Simulation summary

1. hydroxylated (0001) surface of hexagonal La2O3 with 10.0 OH groups per nm², (cyclopentadienyl)tris(dimethylamido)hafnium adsorbed, 1.20 nm² supercell, gas pressure 10 Pa: transition-state theory on ωB97M-V//r2SCAN+rVV10 (remark: not checked against measurements; includes a rearrangement of the surface; the slab has a lower form; the surface has many forms, and lower ones may exist) log10 of the equilibrium fractional coverage by the intact molecule, ignoring reactions (250 °C) -6.1
2. non-crystalline RuO2 skin on Ru(0001) carrying 3.8 OH groups per nm² (native oxide of ruthenium, modelled), dicarbonyl(cyclopentadienyl)(ethyl)ruthenium adsorbed, 1.57 nm² supercell, gas pressure 10 Pa: transition-state theory on rev-vdW-DF2//r2SCAN+rVV10 (remark: not checked against measurements; its electronic state is in doubt; one patch of a glass that a learned potential made) log10 of the equilibrium fractional coverage by the intact molecule, ignoring reactions (250 °C) -7.1
3. amorphous HfO2 with 6.7 OH per nm², B2H6 adsorbed, 1.19 nm² cell, gas at 10 Pa: transition-state theory on HSE06-D3(BJ)//r2SCAN+rVV10 (remark: not checked against measurements; one patch of a glass that a learned potential made) log10 of the equilibrium fractional coverage by the intact molecule, ignoring reactions (250 °C) -5.5
4. β-Si3N4(0001) with 6.0 OH and 6.0 NH per nm², carrying the product of O-H* + RuCpEt(CO)2 → O-Ru(C5H5)(CO)2* + C2H6, H2 adsorbed, 1.50 nm² supercell, gas pressure 10 Pa: transition-state theory on rev-vdW-DF2//r2SCAN+rVV10 (remark: not checked against measurements; the slab has a lower form) log10 of the equilibrium fractional coverage by the intact molecule, ignoring reactions (250 °C) -7.8
5. (2×1)-reconstructed Si(100) with each dimer capped by one OH and one H (OH groups all on the same side of the row), tricarbonyl(trimethylenemethane)ruthenium adsorbed, 1.18 nm² supercell, gas pressure 10 Pa: transition-state theory on HSE06-D3(BJ)//r2SCAN+rVV10 (remark: not checked against measurements) log10 of the equilibrium fractional coverage by the intact molecule, ignoring reactions (250 °C) -8.3
6. clean amorphous Al2O3, bis(cyclopentadienyl)ruthenium adsorbed, 1.11 nm² supercell, gas pressure 10 Pa: transition-state theory on r2SCAN+rVV10 (remark: includes a rearrangement of the surface; one patch of a glass that a learned potential made) log10 of the equilibrium fractional coverage by the intact molecule, ignoring reactions (250 °C) -2.6
7. clean copper (111) surface, tricarbonyl(1,3-cyclohexadiene)ruthenium adsorbed on a full inhibitor layer of acetylacetone (enol) (bound by Hacac → C5H7O2* + ½ H2; 2.7 per nm²), less one molecule per cell,, 1.48 nm² supercell, gas pressure 10 Pa: transition-state theory on optB88-vdW//r2SCAN+rVV10 (remark: not checked against measurements; the inhibitors move aside, over an unknown barrier; with estimated vibrations) log10 of the equilibrium fractional coverage by the intact molecule, ignoring reactions (250 °C) -2.7
8. rutile SnO2(110), hydroxylated (terminal OH: 4.7 nm⁻², bridging OH: 4.7 nm⁻²), HfCl4 adsorbed on a full inhibitor layer of (dimethylamino)trimethylsilane (bound by SiMe3(NMe2) + H* → SiC3H9* + C2H7N; 2.3 per nm²), 1.29 nm² supercell, gas pressure 10 Pa: transition-state theory on optB88-vdW//r2SCAN+rVV10 (remark: not checked against measurements; sensitive to the slab's thickness; with estimated vibrations) log10 of the equilibrium fractional coverage by the intact molecule, ignoring reactions (250 °C) -9.7
9. clean tungsten (110) surface, dichlorobis(cyclopentadienyl)hafnium adsorbed on a full inhibitor layer of butanethiol (bound by BuSH → C4H9S* + ½ H2; 6.1 per nm²), 1.48 nm² supercell, gas pressure 10 Pa: transition-state theory on r2SCAN+rVV10 (remark: not checked against measurements; with estimated vibrations) log10 of the equilibrium fractional coverage by the intact molecule, ignoring reactions (250 °C) -11.0
10. bare cubic TaN(100), distorted, bis(ethylbenzene)molybdenum adsorbed, 1.54 nm² cell, gas at 10 Pa: transition-state theory on rev-vdW-DF2//r2SCAN+rVV10 (remark: not checked against measurements; a structure isn't fully relaxed; its electronic state is in doubt; the adsorbed molecule has a nearly broken bond; the ideal slab's distortion is peculiar to this cell) log10 of the equilibrium fractional coverage by the intact molecule, ignoring reactions (250 °C) -3.7
11. clean molybdenum (110) surface, dicarbonyl(cyclopentadienyl)cobalt adsorbed, 1.12 nm² supercell, gas pressure 10 Pa: transition-state theory on rev-vdW-DF2//r2SCAN+rVV10 (remark: this method missed its lab check on desorption; a structure isn't fully relaxed; the adsorbed molecule has a nearly broken bond) log10 of the equilibrium fractional coverage by the intact molecule, ignoring reactions (250 °C) 0.0
12. clean platinum (111) surface, MoCl5 adsorbed on a full inhibitor layer of butanethiol (bound by BuSH → C4H9S* + ½ H2; 5.4 per nm²), less one molecule per cell,, 1.67 nm² supercell, gas pressure 10 Pa: transition-state theory on rev-vdW-DF2//r2SCAN+rVV10 (remark: not checked against measurements; the inhibitors move aside, over an unknown barrier; with estimated vibrations) log10 of the equilibrium fractional coverage by the intact molecule, ignoring reactions (400 °C) -5.3
13. amorphous SiO2 surface with a Si-CH3 density of 4.1 nm⁻², bis(ethylbenzene)molybdenum adsorbed, 1.45 nm² supercell, gas pressure 10 Pa: transition-state theory on r2SCAN+rVV10 (remark: not checked against measurements; one patch of a glass that a learned potential made; the slab may have a lower form) log10 of the equilibrium fractional coverage by the intact molecule, ignoring reactions (250 °C) -8.1
14. TiN(111), with a full layer of O in the places of the next N, and H on one O in three, carrying the product of O-H* + MoCp2H2 → O-MoH(C5H5)2* + H2, H2 adsorbed, 0.93 nm² supercell, gas pressure 10 Pa: transition-state theory on optB88-vdW//r2SCAN+rVV10 (remark: not checked against measurements; the precursor's own reaction is doubtful; the reference surface relaxed to a lower form) log10 of the equilibrium fractional coverage by the intact molecule, ignoring reactions (250 °C) -7.6
15. amorphous MoO3 with 4.1 OH per nm² (a model of molybdenum's native oxide), bis(ethylcyclopentadienyl)ruthenium adsorbed on a full inhibitor layer of ethanol (bound by EtOH + OH* → C2H5O* + H2O; 3.4 per nm²), 1.46 nm² cell, gas at 10 Pa: transition-state theory on HSE06-D3(BJ)//r2SCAN+rVV10 (remark: not checked against measurements; its electronic state is in doubt; one patch of a glass that a learned potential made; with estimated vibrations) log10 of the equilibrium fractional coverage by the intact molecule, ignoring reactions (250 °C) -5.9
16. clean ruthenium (0001) surface, triisobutylaluminium adsorbed on a full inhibitor layer of (dimethylamino)trimethylsilane (bound by SiMe3(NMe2) → SiC5H14N* + ½ H2; 1.9 per nm²), less one molecule per cell,, 1.57 nm² supercell, gas pressure 10 Pa: transition-state theory on optB88-vdW//r2SCAN+rVV10 (remark: not checked against measurements; with estimated vibrations) log10 of the equilibrium fractional coverage by the intact molecule, ignoring reactions (250 °C) 0.0
17. wurtzite CoO(0001) with 5.7 bridging OH per nm² (a model of cobalt's native oxide), carrying the product of O-H* + Mo(NMe2)4 → O-Mo(NMe2)3* + HNMe2, H2 adsorbed, 1.40 nm² supercell, gas pressure 10 Pa: transition-state theory on optB88-vdW//r2SCAN+rVV10 (remark: not checked against measurements; the precursor's own reaction is doubtful; the reference surface relaxed to a lower form; this method nearly closes the oxide's gap) log10 of the equilibrium fractional coverage by the intact molecule, ignoring reactions (250 °C) -7.9
18. amorphous WO3 slab with a surface OH density of 4.1 per nm², modeling the native oxide on tungsten, tricarbonyl(trimethylenemethane)ruthenium adsorbed on a full inhibitor layer of 3-hexyne (bound by hexyne + H* → C6H11*; 2.7 per nm²), less one molecule per cell,, 1.46 nm² supercell, gas pressure 10 Pa: transition-state theory on HSE06-D3(BJ)//r2SCAN+rVV10 (remark: not checked against measurements; one patch of a glass that a learned potential made; with estimated vibrations) log10 of the equilibrium fractional coverage by the intact molecule, ignoring reactions (250 °C) -7.3
19. clean rhodium (111) surface, tetrakis(dimethylamido)hafnium adsorbed on a full inhibitor layer of (dimethylamino)trimethylsilane (bound by SiMe3(NMe2) → SiC5H14N* + ½ H2; 2.0 per nm²), less one molecule per cell,, 0.99 nm² supercell, gas pressure 10 Pa: transition-state theory on r2SCAN+rVV10 (remark: not checked against measurements; r2SCAN+rVV10's magnetism here may be an artefact; with estimated vibrations) log10 of the equilibrium fractional coverage by the intact molecule, ignoring reactions (250 °C) -3.9
20. hydroxylated monoclinic ZrO2(-111) with 4.5 bridging OH nm⁻², HfCl4 adsorbed on a full inhibitor layer of acetic acid (bound by AcOH + OH* → C2H3O2* + H2O; 4.5 per nm²), less one molecule per cell,, 1.33 nm² supercell, gas pressure 10 Pa: transition-state theory on rev-vdW-DF2//r2SCAN+rVV10 (remark: not checked against measurements; with estimated vibrations) log10 of the equilibrium fractional coverage by the intact molecule, ignoring reactions (250 °C) 0.0
21. hydrogen-passivated Si0.5Ge0.5(100)-(2×1) surface with a single H on every dimer atom, (tert-butyl)phosphine adsorbed, 1.22 nm² supercell, gas pressure 10 Pa: transition-state theory on optB88-vdW//r2SCAN+rVV10 (remark: not checked against measurements; one random arrangement of the alloy) log10 of the equilibrium fractional coverage by the intact molecule, ignoring reactions (250 °C) -8.3